Task: estimate the r²SCAN with half a core hole result for an O atom (of a hydroxyl; neighbours In at 2.20 Å (which has 6 O), In at 2.22 Å (6 O), In at 2.22 Å (6 O); H at 0.982 Å; 0.98 Å from the defect) at interstitial H (charge +1; as a hydroxyl; nearest metals Zn at 2.4 Å, Zn at 2.4 Å, In at 2.7 Å, In at 2.7 Å and In at 2.7 Å) in InGaZnO4 in a low-density amorphous state at 5.24 g/cm³ (broadening width 1 eV, energies corrected to reproduce the experimental peak in ZnO) (remark: such values missed their lab check; a learned potential made the glass).
Answer: onset of the O K-edge absorption (where the cross-section reaches 0.25 Mb) 533.39 eV, centroid of the O K-edge absorption (over 528 to 548 eV) 540.15 eV, peak energy of the O K-edge absorption (1st of 2 peaks) 535.8 eV and peak energy of the O K-edge absorption (2nd of 2 peaks) 540.5 eV